DFT results

DFT-PBEsol run on cubic Pt2TiLi(110) (space group Fm-3m) finished: surface energy = 1.52 J m-2
DFT-r2SCAN run on Ca3Pd2C12 (space group P6/mmm) finished: K_0 = 135 GPa
DD-r2SCANH with spin-orbit coupling run on Ca3PbSe4 (space group I4/mmm) finished: calculated energy band gap = 1.45 eV
DFT-r2SCAN run on tetragonal Ca2Sr2Ba2CsH5S4 (space group I4/mmm) finished: density = 3.51 g/cm3, decomposition energy (negative if stable) = 29 meV/atom, energy of cohesion = 3.73 eV atom⁻¹
DFT-r2SCAN run on monoclinic HfLu2CaSe6 (space group C2/m) finished: density = 6.24 g/cm3, decomposition energy (negative if stable) = 8 meV/atom, energy of cohesion = 5.20 eV atom⁻¹
DFT-r2SCAN run on monoclinic Ta8N13 (space group C2/m) finished: K_0 = 234 GPa
r2SCAN, for its lowest face run on BaPtSi (space group P213) finished: γ_s = 0.91 J m-2, workfunction ϕ = 2.08 eV
DFT-r2SCAN run on tetragonal Cu3Si (tricopper silicide) (space group I4/mmm) finished: calculated energy band gap = 0.00 eV
DFT-r2SCAN run on monoclinic In32Te15S31Cl2 (space group Cm) finished: density = 4.27 g/cm3, decomposition energy (negative if stable) = 43 meV/atom, energy of cohesion = 3.21 eV atom⁻¹
DFT-r2SCAN run on cubic perovskite strontium stannate(210) finished: surface energy = 1.52 J m-2
DFT-r2SCAN run on monoclinic Nb6K3O16 (space group C2/m) finished: ΔH_f = -2.80 eV atom⁻¹
DFT-r2SCAN run on rhombohedral Al5Co3O12(0001) (space group R3), spin-restricted (remark: may be polar) finished: surface energy = 2.10 J m-2
DFT-HSE06 run on trigonal V2Tl3RbO7 (space group P3m1) finished: calculated direct band gap = 4.13 eV, calculated E_g (with SOC) = 3.84 eV
DFT-r2SCAN run on monoclinic Ga2Cu2TeS3 (space group C2) finished: ΔH_f = -0.58 eV atom⁻¹
HSEsol run on tetragonal BeCu2SiTe4 (space group I-42m) finished: net magnetic moment μ = 0.00 μB per atom
r2SCAN+rVV10 run on hexagonal KXe34Cl(11-21) (space group P-6m2) (remark: perhaps lowered by a distortion) finished: surface energy = 0.09 J m-2